First-principles data

alpha-Al2O3 (R-3c), N_O-N_O associate, charge +1, spin 1/2, about C1 symmetry, nucleus: Al with 4 O at 1.76 to 2.22 Å and 2 N at 1.86 to 2.05 Å, 2.05 Å from the atom with the most spin; DD-PBE0 on HSE06 geometries (remark: the isotropic part lacks core polarization); isotropic component of the aluminum-27 hyperfine interaction: -26.7 MHz; ²⁷Al dipolar hyperfine coupling b (A∥ = a_iso + 2b): 3.90 MHz
wurtzite AlN (P63mc), point defect Si_N, charge +2, spin 3/2, about C3v symmetry, nucleus: Al with 4 N at 1.86 to 1.90 Å, 4.9 Å from the atom with the most spin, mean of 6 alike; r2SCAN on HSE06 geometries (remark: the isotropic part lacks core polarization); isotropic component of the aluminum-27 hyperfine interaction: 2.78 MHz; ²⁷Al dipolar hyperfine coupling b (A∥ = a_iso + 2b): 0.61 MHz
InGaZnO4 (P2/m), Al on Ga's site next to interstitial F, Ga and Zn ordered in rows, charge 0, spin 1/2, about C1 symmetry, nucleus: Al with 1 F at 1.78 Å and 5 O at 1.83 to 2.07 Å, part of the defect, 2.07 Å from the atom with the most spin; PBEsol on HSE06 geometries (remark: the isotropic part lacks core polarization); isotropic component of the aluminum-27 hyperfine interaction: -8.98 MHz; ²⁷Al dipolar hyperfine coupling b (A∥ = a_iso + 2b): 0.92 MHz